Simulation summary

crystal  system  functional  remark  emission width at 0 K (electron capture at charge +2) [eV]  emission width at 0 K (hole capture at charge +1) [eV]
ferroelectric orthorhombic hafnium(IV) oxide  missing O atom, 4-coordinate O site, mean O–Hf bond length 2.18 Å, spin-only moments 0 μB (charge +2) and 1 μB (charge +1), charge +1 in a higher-lying local minimum  r²SCAN  such values missed their lab check  0.46  0.47